DFT results

We ran DFT (r2SCAN) on cubic sodium chlorate and found that its powder d is 0.26 pm/V, its largest d with pump and harmonic polarised alike is 0.36 pm/V, its refractive index is 1.525 and its Miller ratio is 0.114 pm/V. Experimentally, it has a refractive index of 1.54 (cubic, at 347.15 nm).
We ran DFT (r2SCAN) on ordered In0.75Ga0.25P [P-43m, No. 215] and found that its mean linear thermal expansion at 300 K is 5.2 ppm/K, its mean linear thermal expansion from 300 to 1000 K is 5.9 ppm/K, its fully quasi harmonic thermal expansion at 300 K is 5.3 ppm/K, its mean Gruneisen parameter at 300 K is 0.72, its thermal pressure at 300 K is 1.1 MPa/K and its zero point swelling is 0.41 % of volume.
We ran r2SCAN and HSE06 on SrAgF5 [C2/c] and found that its electronic permittivity is 3.42, its ionic permittivity is 3.94, its refractive index is 1.85, its birefringence is 0.465, its reflectance below the gap is 0.089 and its electronic polarisability is 13.0 Å³ per formula unit.
When barium metasilicate (BaSiO3) [C2/c, No. 15] is calculated with DFT (r2SCAN), the rms displacement at 298 K (O, a) is 0.101 Å, the rms displacement at 298 K (O, b) is 0.101 Å and the rms displacement at 298 K (O, c) is 0.096 Å.
When p-type carriers in ordered Hg0.5Zn0.5S [Pmn21, No. 31] is calculated with HSE06 + SOC, the highest power factor over relaxation time (with a coefficient of at least 100 microvolt per K, 600 K) is 19 ×10¹⁰ W/(m K² s).
When perovskite calcium zirconium sulfide (temperature: 600 K) is calculated with DFT (r2SCAN), the cubic forces at classical thermal displacements percent of harmonic is 26, the four phonon percent of heat carrying phonons scattering is 21 and the tunnelling percent of conductivity is 38.
When Th3P4-type hafnium(IV) nitride is calculated with DFT (r2SCAN), the highest polar longitudinal frequency is 636 cm-1.
We ran r2SCAN + SOC on Hg2ZnS3 [P3m1] (remark: The undoped crystal's own electrons and holes change the coefficient by 10 μV/K or more up to 10¹⁹ per cm³ at 600 K and up to 10¹⁹ at 900 K, and the second set's often at heavier doping and lower temperature too. Those values, of which some even have their sign reversed, hang on the gap, and on giving electrons and holes the same relaxation time. r2SCAN usually makes a gap too narrow. HSE06 gives these bands a gap of 0.97 eV) and found that its undoped conductivity over relaxation time (300 K) is 0.0019 ×10¹⁸ per Ω m s, its undoped conductivity over relaxation time (600 K) is 0.15 ×10¹⁸ per Ω m s and its undoped conductivity over relaxation time (900 K) is 0.73 ×10¹⁸ per Ω m s.
We ran DFT (r2SCAN) on NaLiS [P4/nmm, No. 129] and found that its mean phonon frequency (Na) is 153 cm-1, its mean phonon frequency (Li) is 369 cm-1 and its mean phonon frequency (S) is 199 cm-1.
We ran DFT (r2SCAN) on Y3ONS2 [C2/m] and found that its electron Frohlich coupling is 2.17, its electron polaron binding is 117 meV, its electron polaron mass is 1.8 m_e and its mean longitudinal polar phonon is 53 meV.
We ran DFT (r2SCAN) on lithium triniobate (LiNb3O8) [Cm, No. 8] (temperature: 300 K) and found that its lattice thermal conductivity is 3.5 W/(m K), its isotopically pure lattice thermal conductivity is 3.5 W/(m K), its lattice thermal conductivity in 100 nm grains is 2.8 W/(m K), its lattice thermal diffusivity is 1.5 mm²/s, its isochoric heat capacity is 2.35 MJ/(m³ K) and its heat capacity weighted anharmonic linewidth percent of frequency is 5.6.
When palladium diarsenide (PdAs2) [Pa-3, No. 205] is calculated with DFT (r2SCAN) (remark: without LO-TO splitting), the highest zone-center phonon is 267 cm⁻¹.